{"compound": "GaN", "system": "interstitial H complexed with Mn at the Ga position, charge 0, spin 5/2, about C3v symmetry, nucleus: Ga with 4 N at 1.93 to 2.00 Å, 2.73 Å from the atom with the most spin, mean of 3 alike", "method": "DFT-HSE06", "remark": "the isotropic part lacks core polarization", "isotropic ⁶⁹Ga hyperfine coupling a [MHz]": 1.35, "axial ⁶⁹Ga hyperfine coupling b (A∥ = a + 2b) [MHz]": 0.61}